Calculated properties

Formula & Space group & Case & Theory & Remark & Result & expt. \\
\hline
Rb3S2F & R-3c & - & r2SCAN+rVV10 & - & E$_{f}$ -1.70 eV atom⁻¹ & - \\
Cs2Se & P42/mnm & - & r2SCAN meta-GGA & - & E$_{f}$ -1.17 eV atom⁻¹ & - \\
monoclinic Pt$_{2}$ZrScGeAs & P2$_{1}$/m, monoclinic & - & r2SCAN+D4 & - & calculated density 10.99 g/cm³; formation energy with respect to competing phases 75 meV atom⁻¹; total density of states (TDOS) at E$_{F}$ 0.07 per eV per atom & - \\
monoclinic SnSe$_{7}$ & P2, monoclinic & - & r2SCAN+rVV10 & - & E$_{f}$ -0.15 eV atom⁻¹ & - \\
MgSiO3 & R-3 & no spin & r2SCAN meta-GGA & - & calculated density 2.38 g/cm³; E$_{coh}$ 5.91 eV atom⁻¹ & MgSiO3 (enstatite, Pbca): density 3.209 g/cm³ (298 K, given as specific gravity) \\
triclinic Fe$_{22}$Zn$_{7}$O$_{40}$ & P1, triclinic & - & r2SCAN+U & - & E$_{f}$ -1.68 eV atom⁻¹ & - \\
monoclinic Ni$_{2}$WV & P2$_{1}$/m, monoclinic & - & r2SCAN meta-GGA & - & maximum magnetic moment on an individual atom 0.78 μ_B; magnetization 0.03 T; spin polarization ratio at the Fermi energy (absolute value) 0.00 %; energy by which FM order is favored over the best competing order -10 meV per magnetic atom & - \\
orthorhombic Au$_{7}$P$_{6}$ & Ibam, orthorhombic & non-spin-polarized & r2SCAN+rVV10 & - & E$_{f}$ -0.12 eV atom⁻¹ & - \\
monoclinic MgLa$_{2}$GeO$_{6}$ & Cc, monoclinic & - & HSE06 hybrid DFT & - & calculated band gap 5.33 eV & - \\
rhombohedral Al$_{3}$Mn$_{4}$Ti & R-3m, rhombohedral & - & r2SCAN meta-GGA & - & net magnetic moment μ 1.40 μ_B/atom & - \\
monoclinic VNbAs$_{2}$ & P2$_{1}$/m, monoclinic & - & r2SCAN meta-GGA & - & maximum magnetic moment on an individual atom 1.62 μ_B; magnetization 0.00 T; spin polarization ratio at the Fermi energy (absolute value) 0.00 %; energy by which FM order is favored over the best competing order -137 meV per magnetic atom & - \\
AuNO3 & Cmcm & - & r2SCAN meta-GGA & - & calculated density 5.41 g/cm³; formation energy with respect to competing phases 76 meV atom⁻¹; E$_{coh}$ 3.43 eV atom⁻¹ & - \\
Ca2MnTc3O9 & Pnma & - & HSE06 hybrid DFT & - & E$_{f}$ -2.09 eV atom⁻¹ & - \\
tetragonal Hg$_{9}$AuPd$_{6}$Te$_{2}$ & P-4m2, tetragonal & - & r2SCAN+rVV10 & - & cell volume per atom 21.8 A^3/atom & - \\
O'3-NaNiO2 & C2/m & - & r2SCAN+U & - & calculated density 4.80 g/cm³ & density 4.72 g/cm³ (monoclinic low-temperature form) \\
monoclinic TiNi$_{2}$SiO$_{6}$ & P2$_{1}$/c, monoclinic & - & r2SCAN+U & - & calculated minimum direct band gap 3.45 eV & - \\
monoclinic cobalt trifluoride & C2/c, monoclinic & - & a study of an altermagnet's splitting in HSE06 (with r2SCAN+U's k-mesh correction) & from a coarse k-mesh & HSE06-calculated average altermagnetic (AM) splitting of opposite-spin bands 0.056 eV & - \\
hexagonal CeICl & P6$_{3}$mc, hexagonal & - & r2SCAN+U & the magnetic order is undecided & net magnetic moment μ 0.00 μ_B/atom & - \\
triclinic SnFeSe$_{3}$ & P-1, triclinic & - & r2SCAN+rVV10 & - & cell volume per atom 23.2 A^3/atom & - \\
tetragonal TiCa$_{3}$OS$_{4}$ & P4/mmm, tetragonal & - & r2SCAN meta-GGA & - & cell volume per atom 19.1 A^3/atom & - \\
(100)-oriented TmFePd$_{6}$ surface & No. 225 & - & r2SCAN meta-GGA & - & surface formation energy 1.71 J/m^2 & - \\
triclinic Sc$_{2}$Sr$_{2}$Se$_{5}$ & P-1, triclinic & - & r2SCAN meta-GGA & - & net magnetic moment μ 0.00 μ_B/atom & - \\
Bi2CoO5 & P1 & - & r2SCAN+U+rVV10 & - & calculated density 8.82 g/cm³; formation energy with respect to competing phases 19 meV atom⁻¹ & - \\
triclinic Mo$_{2}$SrO$_{6}$ & P-1, triclinic & - & r2SCAN meta-GGA & the magnetic order is undecided & net magnetic moment μ 0.00 μ_B/atom & - \\